Computed values

## La2Pd2Ge (space group C2/c, No. 15)
DFT-r2SCAN results
mean Bader basin volume (La): 22.1 Å³
mean Bader basin volume (Pd): 22.1 Å³
mean Bader basin volume (Ge): 24.6 Å³

## sidorenkite (Na3Mn(CO3)(PO4))
r²SCAN+U results
electron effective mass: 0.58 electron masses

## NaCuZrSe2S (space group C2/m)
DFT-r2SCAN results
distance to the next valence band: 0.24 eV

## Cu3Al (space group P4/mmm)
DFT-r2SCAN results
formation energy: -0.19 eV per atom
measured: Cu3Al (phase not stated): formation enthalpy -0.182 eV/atom (298 K)

## PrCuCd (space group P-62m, No. 189)
DFT-r2SCAN results
interband ε2 (3 eV): 9.1
interband ε2 (5 eV): 6.5

## NbW6Mo3 (space group P21/m)
DFT-r2SCAN results
electrons per atom (filled shells, Nb 4d): 4.3
band centre from the Fermi level (filled shells, Nb 4d): -2.68 eV
electrons per atom (filled shells, W 5d): 4.9
band centre from the Fermi level (filled shells, W 5d): -2.95 eV
electrons per atom (filled shells, Mo 4d): 5.2
band centre from the Fermi level (filled shells, Mo 4d): -3.02 eV

## Ti3Co4As4 (space group Pm, No. 6)
DFT-r2SCAN results
elastic constant (C46): -2.0 GPa

## ScHf3 (space group P6_3/mmc, No. 194)
DFT-r2SCAN results
wavelength (dip in reflectance): 650 nm
reflectance (dip in reflectance): 48 %

## Ba2HgTeO6 (space group C2/m, No. 12)
DFT-r2SCAN results
energy above hull: 0.0 meV/atom
cohesive energy: 4.32 eV/atom
density: 7.57 g/cm³
formation energy with spin-orbit coupling: -1.920 eV/atom

## KNa2IrCl6 (space group R3, No. 146)
r²SCAN+rVV10 results
theoretical least direct gap: 2.57 eV
theoretical band gap with spin-orbit coupling: 2.39 eV

## C8H7BrO2Ru (space group P-1)
r²SCAN+rVV10 results
mean Bader basin volume (Ru): 15.3 Å³
mean Bader basin volume (H): 6.2 Å³
mean Bader basin volume (C): 10.3 Å³
mean Bader basin volume (O): 19.3 Å³
mean Bader basin volume (Br): 39.2 Å³

## TbNi9In2 (space group P4/mbm, No. 127)
DFT-r2SCAN results
electrons per atom (filled shells, In 5p): 2.5
band centre from the Fermi level (filled shells, In 5p): -3.98 eV

## Rb2ThCl6 (space group P21/c)
r²SCAN+rVV10 results
band centre from the valence band top (filled shells, Cl 3p): -0.79 eV

## Ba2SrSiO (space group P4/mmm, No. 123)
r²SCAN+rVV10 results
interband ε2 (3 eV): 8.3
interband ε2 (5 eV): 5.5

## BaVS3 (space group Pnma, No. 62)
DFT-r2SCAN results
electrons per atom (filled shells, Ba 5p): 6.0
band centre from the valence band top (filled shells, Ba 5p): -13.02 eV
electrons per atom (filled shells, V 3d): 3.7
band centre from the valence band top (filled shells, V 3d): -2.50 eV
electrons per atom (filled shells, S 3p): 4.8
band centre from the valence band top (filled shells, S 3p): -2.77 eV

## LaY2Se4 (space group Cmcm, No. 63)
r²SCAN+rVV10 results
electrons per atom (filled shells, La 5d): 1.8
electrons per atom (filled shells, La 4f): 0.2
band centre from the Fermi level (filled shells, La 4f): -2.98 eV
electrons per atom (filled shells, Y 4d): 1.9
electrons per atom (filled shells, Se 4p): 4.6
band centre from the Fermi level (filled shells, Se 4p): -4.48 eV